Calculated properties

La2NiZrO6 (space group R-3, No. 148) by HSE06 (remark: not the ground state) -> highest spin magnetic moment among all atomic sites 1.746 Bohr magnetons
Al2Si2O7 (space group Fd-3m, No. 227) by PBEsol (remark: doubtful: two programs disagree under PBEsol) -> hole effective mass mh* harmonically averaged over directions 1.423 m₀
Li3Ge (space group Fm-3m, No. 225) by HSE06 -> density of states within about 0.2 eV of the Fermi energy 0.278 states/eV per atom, avg. Fermi velocity vF 8.964 10⁵ m/s
MgMnRu4Ga2 (space group P4/mmm, No. 123) by GAM (remark: doubtful) -> enthalpy of formation -0.3 eV/atom
Mn6SiGeC2 (space group I-42m), +3% biaxial strain in the (001) plane by HSE06 (remark: doubtful: it relaxed to a cell whose proportions differ from the given one's by over 8%) -> density of states within about 0.2 eV of the Fermi energy 0.340 states/eV per atom, spin polarisation near the Fermi level -25.92 %, highest spin magnetic moment among all atomic sites 3.951 Bohr magnetons, strain-induced change in total energy 16.80 meV/atom, average in-plane normal stress (+ tensile, − compressive) 5.926 GPa
ScCr2AlO6 (space group R3, No. 146) by r²SCAN -> enthalpy of formation -3.0 eV/atom
C4H12Br4FeP (space group F-43m, No. 216), at 1.5 GPa by HSE06+D3 -> calculated E_gap 3.0 eV
Na2AgBiS4 (space group P-42c, No. 112), P-4 order with 67% unlike pairs by AM05 (remark: doubtful: the gap is so narrow that the bands may be inverted) -> CBM effective mass 1.42 m₀